Computed values

crystal & space group & system & functional & remark & result \\
\hline
TiP2O7 & Fdd2 & (010) surface & r2SCAN+rVV10 & - & surface energy 0.8 J/m² \\
Y3NTe3 & P21/c & - & r2SCAN+rVV10 & - & density 5.60 g/cm³; energy above competing phases -3 meV/atom; cohesive energy 5.41 eV/atom \\
HfGe4S6 & R3c, rhombohedral & (11-23) slab & r2SCAN+rVV10 & perhaps lowered by a distortion & surface energy 0.2 J/m² \\
Cs2Zn3Sn2Bi6 & I-43m, cubic & - & r²SCAN & - & calculated band gap 0.4 eV \\